Crystal	Symmetry	Functional	Elastic shear modulus [GPa]	Young's modulus E [GPa]
Zr3IrN	Cmcm	DFT (r2SCAN)	83	215